niobium disilicide (space group P6_222), Cl_i center by RPBE + defect scattering theory (remark: not checked against measurements; a host atom left its site as it relaxed; another form has nearly the same energy) → Tr(Δρ0)/(3c) (c → 0) 79.4 μΩ cm per at.%
rhodium silicide (space group Pnma), W_Rh center by LAK + defect scattering theory (remark: not checked against measurements; only the initial slope, as a whole at.% may add far less) → Tr(Δρ0)/(3c) (c → 0) 257 μΩ cm per at.%